First-principles data

formula & system & theory & effective coordination number of Si & mean bond length of Si [Å] & effective coordination number of Zr & mean bond length of Zr [Å] & effective coordination number of Ti & mean bond length of Ti [Å] \\
\hline
(Si, Ti)-codoped t-ZrO$_{2}$ (P42/nmc) with dopants on 3.12% and 3.12% of cation sites, respectively & cell and ions relaxed to zero stress, single Zr$_{30}$SiTiO$_{64}$ SQS cell & r2SCAN+rVV10 & 4.0 & 1.673 & 6.5 & 2.142 & 4.7 & 1.923 \\